DFT results

At the PBE+D3(BJ) level, a neutral Ga-site vacancy (VGa) (site 2 of 4) in ordered GaTe0.75Se0.25 in #156 (32-atom cell) (remark: doubtful) shows a total spin magnetic moment of the cell of 0.298 Bohr magnetons and a largest on-site spin moment of 0.027 Bohr magnetons.